Within r2SCAN meta-GGA, Ti2WPt in P4/mmm is found to have an electrons per atom (filled shells, Ti 3d) of 2.8, a band centre from the Fermi level (filled shells, Ti 3d) of -2.10 eV, an electrons per atom (filled shells, W 5d) of 5.2, a band centre from the Fermi level (filled shells, W 5d) of -1.95 eV, an electrons per atom (filled shells, Pt 5d) of 8.9 and a band centre from the Fermi level (filled shells, Pt 5d) of -4.14 eV. LaCo2B2N in I4/mmm was studied in r2SCAN meta-GGA, where its electrons per atom (filled shells, B 2p) equals 2.2, its band centre from the Fermi level (filled shells, B 2p) equals -4.12 eV, its electrons per atom (filled shells, N 2p) equals 4.0 and its band centre from the Fermi level (filled shells, N 2p) equals -5.43 eV. Within r2SCAN meta-GGA, Sc$_2$CoPt$_3$Si$_4$ in P$\bar{4}$m2, #115 is found to have an electrons per atom (filled shells, Si 3p) of 3.0 and a band centre from the Fermi level (filled shells, Si 3p) of -4.40 eV. Ca$_3$IrGa$_3$ in C2/m, #12 was studied in r2SCAN meta-GGA, where its electrons per atom (filled shells, Ir 5d) equals 8.3, its band centre from the Fermi level (filled shells, Ir 5d) equals -2.45 eV, its electrons per atom (filled shells, Ga 4s) equals 1.4, its band centre from the Fermi level (filled shells, Ga 4s) equals -6.25 eV, its electrons per atom (filled shells, Ga 4p) equals 2.7 and its band centre from the Fermi level (filled shells, Ga 4p) equals -2.05 eV. Ba$_5$In$_3$Ga$_2$Sn in P$\bar{6}$m2, #187 was studied in r2SCAN meta-GGA, where its electrons per atom (filled shells, Ba 5p) equals 6.0, its band centre from the Fermi level (filled shells, Ba 5p) equals -14.19 eV, its electrons per atom (filled shells, In 5s) equals 1.2, its band centre from the Fermi level (filled shells, In 5s) equals -5.42 eV, its electrons per atom (filled shells, In 5p) equals 2.4 and its band centre from the Fermi level (filled shells, In 5p) equals -2.63 eV. CsLaCuCl$_5$ in C2/c, #15 was studied in r2SCAN+rVV10, where its electrons per atom (filled shells, Cs 5p) equals 6.0, its band centre from the valence band top (filled shells, Cs 5p) equals -8.12 eV, its electrons per atom (filled shells, La 5d) equals 1.5, its electrons per atom (filled shells, La 4f) equals 0.2, its band centre from the valence band top (filled shells, La 4f) equals -3.15 eV and its electrons per atom (filled shells, Cu 3d) equals 9.8. Pd8SbAs2 in C2/m was studied in r2SCAN meta-GGA, where its electrons per atom (filled shells, Pd 4d) equals 9.3, its band centre from the Fermi level (filled shells, Pd 4d) equals -3.04 eV, its electrons per atom (filled shells, Sb 5s) equals 1.6, its band centre from the Fermi level (filled shells, Sb 5s) equals -10.29 eV, its electrons per atom (filled shells, Sb 5p) equals 3.3 and its band centre from the Fermi level (filled shells, Sb 5p) equals -4.30 eV. Within r2SCAN meta-GGA, K$_4$UO$_5$ in P$\bar{1}$, #2 is found to have an electrons per atom (filled shells, K 3p) of 6.0, a band centre from the valence band top (filled shells, K 3p) of -12.29 eV, an electrons per atom (filled shells, U 6d) of 1.7, a band centre from the valence band top (filled shells, U 6d) of -2.53 eV, an electrons per atom (filled shells, U 5f) of 2.4 and a band centre from the valence band top (filled shells, U 5f) of -1.43 eV. Within r2SCAN meta-GGA, CaV2O6·4H2O in P-1 is found to have an electrons per atom (filled shells, V 3d) of 2.9, a band centre from the valence band top (filled shells, V 3d) of -2.94 eV, an electrons per atom (filled shells, O 2p) of 4.9, a band centre from the valence band top (filled shells, O 2p) of -2.51 eV, an electrons per atom (filled shells, H 1s) of 0.4 and a band centre from the valence band top (filled shells, H 1s) of -6.47 eV. Within r2SCAN+rVV10, Na4UTe5 in I4/m is found to have an electrons per atom (filled shells, U 6d) of 2.7, an electrons per atom (filled shells, U 5f) of 2.9, a band centre from the Fermi level (filled shells, U 5f) of -0.61 eV, an electrons per atom (filled shells, Te 5s) of 1.7, a band centre from the Fermi level (filled shells, Te 5s) of -9.88 eV and an electrons per atom (filled shells, Te 5p) of 4.6. Gd$_3$CoAl$_3$Ge$_2$ in P$\bar{6}$2m, #189 was studied in r2SCAN meta-GGA, where its electrons per atom (filled shells, Al 3p) equals 2.1, its band centre from the Fermi level (filled shells, Al 3p) equals -3.27 eV, its electrons per atom (filled shells, Ge 4s) equals 1.3, its band centre from the Fermi level (filled shells, Ge 4s) equals -8.92 eV, its electrons per atom (filled shells, Ge 4p) equals 3.0 and its band centre from the Fermi level (filled shells, Ge 4p) equals -2.75 eV. Ca$_2$NpMoO$_6$ in P2$_1$/c, #14 was studied in r2SCAN+U, where its electrons per atom (filled shells, O 2p) equals 4.9 and its band centre from the valence band top (filled shells, O 2p) equals -3.72 eV. Within r2SCAN+rVV10, C$_{24}$H$_{24}$N$_{10}$O$_2$Pd in P$\bar{1}$, #2 is found to have an electrons per atom (filled shells, N 2p) of 3.6, a band centre from the valence band top (filled shells, N 2p) of -4.46 eV, an electrons per atom (filled shells, H 1s) of 0.6 and a band centre from the valence band top (filled shells, H 1s) of -6.97 eV. MnCo$_2$ZnN in P4/mmm, #123 was studied in r2SCAN meta-GGA, where its electrons per atom (filled shells, N 2p) equals 4.4 and its band centre from the Fermi level (filled shells, N 2p) equals -6.78 eV. Within r2SCAN+rVV10, RbAgS$_3$ in C2/c, #15 is found to have an electrons per atom (filled shells, Rb 4p) of 6.0, a band centre from the valence band top (filled shells, Rb 4p) of -11.10 eV, an electrons per atom (filled shells, Ag 4d) of 9.8, a band centre from the valence band top (filled shells, Ag 4d) of -3.94 eV, an electrons per atom (filled shells, S 3p) of 4.5 and a band centre from the valence band top (filled shells, S 3p) of -3.42 eV. Ca$_3$Pd$_4$P$_4$ in Pmmm, #47 was studied in r2SCAN meta-GGA, where its electrons per atom (filled shells, Pd 4d) equals 9.3, its band centre from the Fermi level (filled shells, Pd 4d) equals -3.52 eV, its electrons per atom (filled shells, P 3p) equals 4.1 and its band centre from the Fermi level (filled shells, P 3p) equals -3.76 eV. Ca$_2$AlMoO$_5$ in Cc, #9 was studied in r2SCAN+U, where its electrons per atom (filled shells, Al 3p) equals 0.7, its band centre from the valence band top (filled shells, Al 3p) equals -5.51 eV, its electrons per atom (filled shells, Mo 4d) equals 4.2, its band centre from the valence band top (filled shells, Mo 4d) equals -3.09 eV, its electrons per atom (filled shells, O 2p) equals 5.2 and its band centre from the valence band top (filled shells, O 2p) equals -4.21 eV. TaNb$_2$Se$_6$ in C2/m, #12 was studied in r2SCAN+rVV10, where its electrons per atom (filled shells, Ta 5d) equals 3.7, its electrons per atom (filled shells, Nb 4d) equals 4.1, its band centre from the Fermi level (filled shells, Nb 4d) equals -3.08 eV, its electrons per atom (filled shells, Se 4p) equals 4.3 and its band centre from the Fermi level (filled shells, Se 4p) equals -3.45 eV. BiCoRuO$_6$ in P312, #149 was studied in r2SCAN+U, where its electrons per atom (filled shells, Ru 4d) equals 5.5, its band centre from the Fermi level (filled shells, Ru 4d) equals -4.43 eV, its electrons per atom (filled shells, O 2p) equals 4.9 and its band centre from the Fermi level (filled shells, O 2p) equals -3.61 eV. Rb$_2$Te$_2$ in Pbam, #55 was studied in r2SCAN+rVV10, where its electrons per atom (filled shells, Rb 4p) equals 6.0, its band centre from the valence band top (filled shells, Rb 4p) equals -11.65 eV, its electrons per atom (filled shells, Te 5s) equals 1.8, its band centre from the valence band top (filled shells, Te 5s) equals -10.38 eV, its electrons per atom (filled shells, Te 5p) equals 4.8 and its band centre from the valence band top (filled shells, Te 5p) equals -1.87 eV. BaAlSn in Pnma, #62 was studied in r2SCAN meta-GGA, where its electrons per atom (filled shells, Ba 5p) equals 6.0, its band centre from the Fermi level (filled shells, Ba 5p) equals -14.17 eV, its electrons per atom (filled shells, Al 3p) equals 2.2, its band centre from the Fermi level (filled shells, Al 3p) equals -2.98 eV, its electrons per atom (filled shells, Sn 5s) equals 1.5 and its band centre from the Fermi level (filled shells, Sn 5s) equals -7.34 eV. MoRh in P4/mmm, #123 was studied in r2SCAN meta-GGA, where its electrons per atom (filled shells, Mo 4d) equals 5.1, its band centre from the Fermi level (filled shells, Mo 4d) equals -2.84 eV, its electrons per atom (filled shells, Rh 4d) equals 8.1 and its band centre from the Fermi level (filled shells, Rh 4d) equals -3.24 eV. Within r2SCAN meta-GGA, V$_4$CrFe in P4/mmm, #123 is found to have an electrons per atom (filled shells, V 3d) of 4.0, a band centre from the Fermi level (filled shells, V 3d) of -1.70 eV, an electrons per atom (filled shells, Cr 3d) of 5.3, a band centre from the Fermi level (filled shells, Cr 3d) of -1.64 eV, an electrons per atom (filled shells, Fe 3d) of 6.8 and a band centre from the Fermi level (filled shells, Fe 3d) of -2.58 eV. Cs$_3$TlMn$_2$I$_8$ in P$\bar{3}$m1, #164 was studied in r2SCAN+U+rVV10, where its electrons per atom (filled shells, Cs 5p) equals 6.0, its band centre from the valence band top (filled shells, Cs 5p) equals -7.76 eV, its electrons per atom (filled shells, Tl 6s) equals 1.9, its band centre from the valence band top (filled shells, Tl 6s) equals -3.84 eV, its electrons per atom (filled shells, Tl 6p) equals 1.1 and its electrons per atom (filled shells, Mn 3d) equals 5.3. Within r2SCAN meta-GGA, Ca$_2$Ni$_3$Ge in R$\bar{3}$m, #166 is found to have an electrons per atom (filled shells, Ni 3d) of 9.0, a band centre from the Fermi level (filled shells, Ni 3d) of -1.78 eV, an electrons per atom (filled shells, Ge 4s) of 1.6, a band centre from the Fermi level (filled shells, Ge 4s) of -9.27 eV, an electrons per atom (filled shells, Ge 4p) of 3.6 and a band centre from the Fermi level (filled shells, Ge 4p) of -3.50 eV. MnPa$_2$MoO$_8$ in I$\bar{4}$m2, #119 was studied in r2SCAN+U, where its electrons per atom (filled shells, Mn 3d) equals 5.2, its band centre from the valence band top (filled shells, Mn 3d) equals -2.24 eV, its electrons per atom (filled shells, Pa 6d) equals 1.5, its band centre from the valence band top (filled shells, Pa 6d) equals -4.74 eV, its electrons per atom (filled shells, Pa 5f) equals 1.5 and its band centre from the valence band top (filled shells, Pa 5f) equals -2.96 eV. Ir2Te2BrCl in Pmm2 was studied in r2SCAN+rVV10, where its electrons per atom (filled shells, Ir 5d) equals 7.9, its band centre from the Fermi level (filled shells, Ir 5d) equals -2.73 eV, its electrons per atom (filled shells, Te 5s) equals 1.8, its band centre from the Fermi level (filled shells, Te 5s) equals -12.25 eV, its electrons per atom (filled shells, Te 5p) equals 3.9 and its band centre from the Fermi level (filled shells, Te 5p) equals -4.24 eV. Y$_2$RhZn in P4/mmm, #123 was studied in r2SCAN meta-GGA, where its electrons per atom (filled shells, Y 4d) equals 2.2, its band centre from the Fermi level (filled shells, Y 4d) equals -2.08 eV, its electrons per atom (filled shells, Rh 4d) equals 8.4, its band centre from the Fermi level (filled shells, Rh 4d) equals -2.43 eV, its electrons per atom (filled shells, Zn 3d) equals 9.9 and its band centre from the Fermi level (filled shells, Zn 3d) equals -7.28 eV. Mn2CrSbO6 in P21/c was studied in r2SCAN+U, where its electrons per atom (filled shells, Mn 3d) equals 5.2, its band centre from the valence band top (filled shells, Mn 3d) equals -2.26 eV, its electrons per atom (filled shells, Cr 3d) equals 4.1, its band centre from the valence band top (filled shells, Cr 3d) equals -2.51 eV, its electrons per atom (filled shells, Sb 5s) equals 0.7 and its band centre from the valence band top (filled shells, Sb 5s) equals -9.09 eV. KNaN in C2/m, #12 was studied in r2SCAN+rVV10, where its electrons per atom (filled shells, K 3p) equals 6.0, its band centre from the Fermi level (filled shells, K 3p) equals -15.85 eV, its electrons per atom (filled shells, N 2p) equals 3.6 and its band centre from the Fermi level (filled shells, N 2p) equals -6.38 eV. Ru$_2$TiGe in Fm$\bar{3}$m, #225 was studied in r2SCAN meta-GGA, where its electrons per atom (filled shells, Ru 4d) equals 7.5, its band centre from the valence band top (filled shells, Ru 4d) equals -3.38 eV, its electrons per atom (filled shells, Ti 3d) equals 2.8, its band centre from the valence band top (filled shells, Ti 3d) equals -3.33 eV, its electrons per atom (filled shells, Ge 4s) equals 1.3 and its band centre from the valence band top (filled shells, Ge 4s) equals -10.63 eV. Sr$_4$SnSbO in Cmcm, #63 was studied in r2SCAN+rVV10, where its electrons per atom (filled shells, Sn 5s) equals 1.7, its band centre from the Fermi level (filled shells, Sn 5s) equals -6.39 eV, its electrons per atom (filled shells, Sn 5p) equals 4.1, its band centre from the Fermi level (filled shells, Sn 5p) equals -0.71 eV, its electrons per atom (filled shells, Sb 5s) equals 1.8 and its band centre from the Fermi level (filled shells, Sb 5s) equals -8.31 eV.